First-principles data

1. LiCo6B4 (space group P-6m2): rSCAN net magnetization 0.36 μB per atom
2. L10 TiGa (space group P4/mmm): GGA-PBE cell volume per atom 15.8 A^3/atom
3. YLuSi2O7 (space group C2/m): MACE-MPA-0 (machine-learned potential) speed of sound (shear waves, polycrystal) 3.568 km/s, elastic-constant Debye temperature T_D 504.1 K
4. LuCo4P4 (space group P42/nmc): GGA-PBE ΔH_f -0.61 eV/atom
5. ordered Hf0.25Ti0.75Si (space group Pm), under biaxial strain of +2% in the (001) plane: GGA-PBEsol D(E) averaged from about 0.2 eV below to about 0.2 eV above E_F 0.303 states/eV per atom, strain energy E_s 10.06 meV per atom, avg. in-plane stress (+ = tension) 5.502 GPa
6. PtCoNi6 (space group R-3m): SCAN cell volume per atom 11.2 A^3/atom
7. Ga2AlAs3 (space group Imm2): SevenNet-l3i5 (machine-learned potential) cell volume per atom 23.8 A^3/atom
8. Ga2AlBN4 (space group P3m1), at 8 GPa: GGA-PBE calculated band gap E_g 3.32 eV
9. WTiS3Se (space group P3m1): LDA (remark: doubtful: it includes the strain energy of another functional's geometry) ΔH_f -1.21 eV/atom
10. WNbTe4 (space group P21/m): optB88-vdW cell volume per atom 27.6 A^3/atom
11. ScCd4 (space group I4/m): PET-MAD-S 1.6 (machine-learned potential) cell volume per atom 21.3 A^3/atom
12. Cs3Ag2Cl5 (space group P4/mmm): HSE06@PBE calculated E_g (direct) 3.750 eV